Simulation summary

hexagonal GdCo<sub>3</sub>B<sub>2</sub> [P6/mmm] | DFT-r2SCAN | mass density: 9.09 g/cm³ | signed distance to the hull of all other phases (positive above): 37 meV/atom | E<sub>coh</sub> per atom: 5.46 eV per atom | total density of states (TDOS) at E<sub>F</sub>: 0.35 per eV per atom
monoclinic Ca<sub>2</sub>ScNbO<sub>6</sub> [C2/m] | r²SCAN, of the electrons alone, at long wavelengths | index of refraction: 2.127 | birefringence Δn: 0.015
rhombohedral BaH<sub>2</sub>S<sub>2</sub> [R-3m] | r²SCAN+rVV10 | magnetic moment per atom: 0.0 μ_B/atom
monoclinic CsNbWO<sub>6</sub> [Cc] | DFT-r2SCAN | average volume per atom: 16 Å³/atom
orthorhombic Ba<sub>2</sub>ZrS<sub>4</sub> [Cmce] | DFT-r2SCAN | calculated energy gap: 1.1 eV
RaPb2Cl6 [P-3m1] | DFT-r2SCAN | electronic dielectric permittivity ε<sub>el</sub> (r2SCAN meta-GGA): 3.71
monoclinic RaTeI [P2<sub>1</sub>/c] | r²SCAN+rVV10 with independent particles and HSE06's gap, where absorption reaches 1 per μm (remark: by direct transitions alone, 0.42 eV above the indirect gap) | absorption onset (α = 1 μm⁻¹): 1.86 eV
ScNi4SnH [F-43m] | DFT-r2SCAN (remark: the magnetic order is undecided) | maximum local magnetic moment: 0.12 Bohr magnetons | net magnetization: 0.05 T | Fermi-level spin polarization magnitude: 12 % | energy of the lowest non-ferromagnetic order relative to the ferromagnetic state: 1.8 meV per magnetic atom
rhombohedral PbY<sub>4</sub>Ge<sub>3</sub>O<sub>14</sub> [R-3m] | DFT-r2SCAN | magnetic moment per atom: 0.0 μ_B/atom
orthorhombic LaBi<sub>3</sub>S<sub>6</sub> [Pmc2<sub>1</sub>] | r²SCAN+rVV10 | formation energy: -1.0 eV per atom
rhombohedral Ce<sub>2</sub>Rh<sub>3</sub>Ga [R-3m] | DFT-r2SCAN | formation energy: -0.9 eV per atom
tetragonal YPd<sub>5</sub>P [P4/mmm] | DFT-PBEsol | smallest principal value of the phonon-limited resistivity tensor at 300 K: 18.31 μΩ-cm | resistivity anisotropy ρ<sub>max</sub>/ρ<sub>min</sub>: 1.56 | electron-phonon resistivity at 77 K in the Ziman approximation: 3.69 μΩ-cm | relative temperature coefficient of the electron-phonon resistivity, d(ln ρ)/dT, at 300 K: 0.37 % per K | Drude relaxation time at 300 K: 20.9 fs | PBEsol plasma energy: 3.12 eV